Computed values

Task: estimate the GGA-PBEsol result for orthorhombic VZr2CN2 (Imm2).
Answer: formation energy -1.34 eV/atom

Q: What does SCAN+rVV10 give for a freestanding sheet of monoclinic Sb2SSeTe (Cm) (1L) (remark: doubtful: it includes the strain energy of another functional's geometry)?
A: The formation energy is -0.13 eV/atom.

Q: What does PET-OMAD-S (machine-learned potential) give for trigonal Zn2AgAu2Ca (P-3m1)?
A: The formation energy is -0.41 eV/atom.

Task: estimate the SOGGA result for HfZr5Cu10 (I4/mmm) (remark: doubtful: it includes the strain energy of another functional's geometry).
Answer: formation energy -0.12 eV/atom

Q: What does MACE-MPA-0 (machine-learned potential) give for monoclinic LiKRbAs (P2_1/m)?
A: The formation energy is -0.42 eV/atom.

Q: What does r²SCAN give for Sr3CaAg8Al8 (I4mm)?
A: The formation energy is -0.25 eV/atom.

Task: estimate the r²SCAN result for tetragonal Al4Mo2Sc (I4/mmm).
Answer: formation energy -0.41 eV/atom

Task: estimate the DFT-LDA result for YSc2Ni3 (P4/mmm) (remark: doubtful: it includes the strain energy of another functional's geometry).
Answer: formation energy -0.45 eV/atom

Q: What does r2SCAN+rVV10 give for trigonal MnSeF (P3m1)?
A: The formation energy is -1.59 eV/atom.

Task: estimate the HSE result for tetragonal Mo8C3P (P422).
Answer: formation energy 0.13 eV/atom

Q: What does r²SCAN give for trigonal HgCd2Se2Te (P3m1)?
A: The formation energy is -0.54 eV/atom.

Task: estimate the HSE result for monoclinic BiCaO2Cl (P2_1/m).
Answer: formation energy -2.06 eV/atom

Task: estimate the GGA-PBEsol result for orthorhombic Co5Nb (Cmmm).
Answer: formation energy -0.07 eV/atom

Task: estimate the r²SCAN result for AuInBi (P63mc).
Answer: formation energy -0.08 eV/atom

Q: What does PET-OMAD-S (machine-learned potential) give for monoclinic Al3Ti2Hf4C3 (C2/c)?
A: The formation energy is -0.73 eV/atom.

Q: What does SevenNet-l3i5 (machine-learned potential) give for orthorhombic Ga2IrZr (Cmcm)?
A: The formation energy is -0.67 eV/atom.